Computed values

Crystal  Space group  Case  Method  Electron effective mass m* [m₀]
F$_{5}$SrY  Immm, orthorhombic  -  r2SCAN  0.63
HgMg2SeTe2  C222  -  HSE06  0.11
ordered ZnS$_{0.6}$Se$_{0.4}$  R3m, rhombohedral  -2.25% strain along [0001], no Poisson relaxation  r2SCAN  0.17
C$_{10}$H$_{10}$O$_{2}$S$_{2}$  C2/c, monoclinic  -1.5% (010) biaxial strain  r2SCAN+D3(BJ)  2.50
Ca$_{4}$O$_{5}$S$_{3}$Sn$_{2}$  Pm, monoclinic  +1% (001) biaxial strain  PBEsol  0.31
Bi2Se2S  R3m  -  sX-LDA  0.17
C16H10ZnN4S4  C2  -1% biaxial strain in the (010) plane  LDA  2.80
AlHg$_{2}$RbTe$_{4}$  I222, orthorhombic  -  rSCAN  0.24
Mg$_{3}$N$_{2}$OZn  P4/mmm, tetragonal  -  HSE06  0.49
O$_{4}$ScY  Cm, monoclinic  -0.5% (001) biaxial strain  rSCAN  1.56
TiSiC2  P-4m2  -  HISS  0.53
C22H18B2  P21/c  at 4 GPa  non-SCC DFTB+LJ (tight binding)  6.55
wurtzite magnesium telluride  -  -  HSE06  0.18
ordered AlAs$_{0.75}$Sb$_{0.25}$  R3m, rhombohedral  +1% axial strain in the [0001] direction  HSE06  0.32
lithium orthovanadate  P2/c, monoclinic  -2% axial strain in the [010] direction  PBEsol  3.21
Pb6CdSTe6  R3m  -  PBEsol  0.15